Computed values

Formula  Case  Theory  Remark  Equilibrium defect charge state across the full band gap of GaN [e]
N dangling-bond site backed by two Si with H added, close to the Si3N4/polar-GaN interfaces  GaN(000-1)/a-Si3N4, N face, interface 2, distance 1.8 Å into a-Si3N4  HISS  one site in one model; shallow levels aren't counted; a lower structure may be missing; a form with H as a separate proton is probably lower  0.00